DFT results

[DFT-PBEsol] ScAlO3 (space group R3c): C13 = 99.29 GPa, C33 = 254.4 GPa, C44 = 103.8 GPa, isotropic Poisson ratio (VRH) = 0.270, longitudinal sound velocity vl (polycrystalline) = 8.947 km s⁻¹, transverse sound velocity vt of the polycrystalline aggregate = 5.025 km s⁻¹; vs experiment: ScAlO3 (Pnma): transverse speed of sound 4.86 km/s (polycrystal, bulk density 4.15 g/cm3); ScAlO3 (perovskite, Pnma): longitudinal speed of sound 10.08 km/s (isotropic aggregate)